Calculated properties

We ran r²SCAN on SrAg2GeSeS3 (space group P1, no. 1) and found that its electron m* at 2° relative to [101] is 0.19 m_0, its electron m* at 2° relative to [011] is 0.27 m_0 and its electron m* at 3° relative to [110] is 0.43 m_0.

When CsBaMg2F7 (space group P4/mmm, no. 123) is calculated with r²SCAN, the electron mass m* in the basal (ab) plane is 0.60 m_0 and the electron m* (∥ c) is 0.47 m_0.